We ran r2SCAN meta-GGA on orthorhombic O1 S2 W1 (space group Cmme) and found that its computed VBM–CBM gap is 0.0 eV.
We ran HSE06 hybrid DFT on the (0 1 0) surface plane of orthorhombic Co5 Ga1 Mn6 (space group Cmmm) (thickness t = 6.0 Å) and found that its computed VBM–CBM gap is 0.0 eV.
We ran HSEsol on monoclinic Br2 Ca1 H2 O2 Pb1 (space group Cm) and found that its computed VBM–CBM gap is 4.1 eV.
We ran HSE06 hybrid DFT on cubic Hf3 N4 U1 (space group Pm3̄m) and found that its computed VBM–CBM gap is 0.0 eV.
We ran sX-LDA on orthorhombic ordered MgS₀.₂Se₀.₈ (space group Immm) and found that its computed VBM–CBM gap is 2.1 eV.
When monoclinic Mo1 Se7 Te1 Ti2 Zr1 (space group Pm) is calculated with HSE06 hybrid DFT, the computed VBM–CBM gap is 0.0 eV.
We ran BLYP on tetragonal Ag2 Cu5 (space group I4/mmm) and found that its computed VBM–CBM gap is 0.0 eV.
We ran HSE06 hybrid DFT on the (1 1 0) surface plane of monoclinic C5 Ta2 Ti4 (space group C2/m) (thickness t = 13.3 Å) and found that its computed VBM–CBM gap is 0.0 eV.
We ran r2SCAN meta-GGA on the (1 1 0) surface plane of monoclinic Se5 Tl2 (space group C2/m) (thickness t = 12.3 Å) (remark: doubtful: this method may have relaxed the cell to another structure than the given one) and found that its computed VBM–CBM gap is 0.8 eV.
We ran evGW@r²SCAN on orthorhombic Al1 O4 V1 (space group Cmcm) and found that its computed VBM–CBM gap is 6.8 eV.
When the (0 1 0) surface plane of orthorhombic Sc6 Sn1 Zn5 (space group Cmmm) (thickness t = 7.1 Å) is calculated with HSEsol, the computed VBM–CBM gap is 0.0 eV.
We ran HISS on the (1 0 0) surface plane of tetragonal Ca1 Mg1 Sb1 (space group I4/mmm) (thickness t = 8.8 Å) (remark: doubtful: the gap is so narrow that the bands may be crossed or inverted) and found that its computed VBM–CBM gap is 0.1 eV.